Q: What does r²SCAN+SOC give for the (10-10) facet of Hf2N (space group P-3m1) (t_film = 8.3 Å)?
A: The density of electronic states g(E) within roughly 0.2 eV on either side of the Fermi level is 1.030 states/eV per atom.

Task: estimate the r²SCAN+SOC result for PtPd5 (space group C2/m).
Answer: density of electronic states g(E) within roughly 0.2 eV on either side of the Fermi level 1.871 states/eV per atom

Task: estimate the DFT-r2SCAN result for the (11-20) facet of LaNiGa (space group P63/mmc) (t_film = 8.5 Å).
Answer: density of electronic states g(E) within roughly 0.2 eV on either side of the Fermi level 0.805 states/eV per atom

Q: What does optB88-vdW give for a two-dimensional (2D) nanosheet of NiPSe3 (space group R-3) (1L) (remark: not the ground state)?
A: The density of electronic states g(E) within roughly 0.2 eV on either side of the Fermi level is 0.422 states/eV per atom, the spin polarization near E_F is -14.18 % and the highest spin magnetic moment among all atomic sites is 1.091 μB.